Simulation summary

- Si7C5Ge2 (Imm2), tin at the germanium position, on 1 of 4 sublattice sites: DFT-LDA density of states within about 0.4 eV of the Fermi energy 0.152 states/eV per atom
- Ta4ScV7 (Cmm2), near configuration: TPSS (remark: doubtful: it includes the strain energy of another functional's geometry) E(pair) − E(isolated defects) -0.300 eV